Calculated properties

Calculations on Cd₄PbTeSe₄ (Cm) with SCAN (remark: doubtful: it includes the strain energy of another functional's geometry) yield a ΔH_mix relative to PbCd₄Te₅ (Imm2) and PbCd₄Se₅ (Imm2) of 1.49 meV per atom.